Calculated properties

## Cu$_{2}$TaTi (P4/mmm, tetragonal)
GGA-PBEsol results
Drude plasma energy (in the basal plane): 3.971 eV
Drude plasma energy (along c): 3.748 eV
resistivity times mean free path, ρλ (mean over directions): 10.77 10⁻¹⁶ Ω m²
resistivity times mean free path, ρλ (in the basal plane): 9.862 10⁻¹⁶ Ω m²
resistivity times mean free path, ρλ (along c): 13.20 10⁻¹⁶ Ω m²
Poisson's ratio (Hill average): 0.401

## rhombohedral Sb (R-3m)
GGA-PBEsol results
Drude plasma energy (in the basal plane): 2.734 eV
Drude plasma energy (along c): 1.932 eV
resistivity times mean free path, ρλ (mean over directions): 72.66 10⁻¹⁶ Ω m²
resistivity times mean free path, ρλ (in the basal plane): 62.61 10⁻¹⁶ Ω m²
resistivity times mean free path, ρλ (along c): 107.0 10⁻¹⁶ Ω m²